Simulation summary

## amorphous Hf44Si31La25 oxynitride with 23% N
r2SCAN results
remark: a learned potential made the glass
static dielectric constant: 17.4

## melt-quenched amorphous boron zinc magnesium oxide (Zn/(B+Zn+Mg) = 0.29, Mg/(B+Zn+Mg) = 0.18)
r2SCAN+rVV10 results
remark: a learned potential made the glass
density: 3.317 g/cm³
Young's modulus: 75.6 GPa
mean coordination of the cations: 3.81
mean bond length: 1.735 Å
formation energy: -2.38 eV/atom

## amorphous Si25Ge21Se54
r2SCAN results
remark: a learned potential made the glass
static dielectric constant: 10.0

## melt-quenched amorphous Te-As-Se-Ge (28 at.% As, 14.4 at.% Se and 12 at.% Ge, balance Te)
r2SCAN+D3 results
remark: a learned potential made the glass
formation energy: 0.0403 eV/atom

## melt-quenched amorphous Se-Ge-S-Te (25 at.% Ge, 14 at.% S and 14 at.% Te, balance Se)
r2SCAN with HSE06's shift results
remark: a learned potential made the glass
refractive index at 1550 nm: 2.537

## melt-quenched amorphous aluminum silicon calcium oxide (Si/(Al+Si+Ca) = 0.27, Ca/(Al+Si+Ca) = 0.13)
r2SCAN with HSE06's shift results
remark: a learned potential made the glass
theoretical Tauc gap: 5.93 eV
refractive index at 633 nm: 1.619

## melt-quenched amorphous ZTO (Zn:Sn = 61:39)
r2SCAN results
remark: a learned potential made the glass
static dielectric constant: 13.9

## melt-quenched amorphous zirconium hafnium barium oxide (Hf/(Zr+Hf+Ba) = 0.17, Ba/(Zr+Hf+Ba) = 0.16)
r2SCAN+rVV10 results
remark: a learned potential made the glass
density: 6.025 g/cm³
Young's modulus: 116 GPa
mean coordination of the cations: 6.54
mean bond length: 2.260 Å
formation energy: -3.64 eV/atom

## melt-quenched amorphous SiYMgAlON (17.6 at.% Si, 11.2 at.% Y, 8 at.% Mg, 3.2 at.% Al, 49.7 at.% O and 10.2 at.% N)
r2SCAN results
remark: a learned potential made the glass
formation energy: -2.857 eV/atom

## amorphous Si75Al19B6 oxide
r2SCAN results
remark: a learned potential made the glass
static dielectric constant: 4.14

## melt-quenched amorphous tantalum hafnium oxide (Hf/(Ta+Hf) = 0.44)
r2SCAN+rVV10 results
remark: a learned potential made the glass
density: 8.392 g/cm³
Young's modulus: 119 GPa
mean coordination of the cations: 6.03
mean bond length: 2.034 Å
formation energy: -3.31 eV/atom

## amorphous Si27Se73
r2SCAN+rVV10 results
remark: a learned potential made the glass
density: 3.401 g/cm³
Young's modulus: 10.6 GPa
mean coordination: 2.54
mean bond length: 2.300 Å
formation energy: -0.320 eV/atom

## melt-quenched amorphous Ge-Se-As (32 at.% Se and 18 at.% As, balance Ge)
r2SCAN with HSE06's shift results
remark: a learned potential made the glass; this method failed a lab check: Tauc gap, between like materials
theoretical Tauc gap: 0.618 eV

## melt-quenched amorphous Te-Ge-As (17 at.% Ge and 8 at.% As, balance Te)
r2SCAN results
remark: a learned potential made the glass
static dielectric constant: 21.8

## melt-quenched amorphous Te-Se-Ge-S (29 at.% Se, 16 at.% Ge and 13 at.% S, balance Te)
r2SCAN with HSE06's shift results
remark: a learned potential made the glass; this method failed a lab check: Tauc gap, between like materials
theoretical Tauc gap: 0.854 eV

## melt-quenched amorphous Ge-S-Se (32 at.% S and 21 at.% Se, balance Ge)
r2SCAN results
remark: a learned potential made the glass
static dielectric constant: 17.0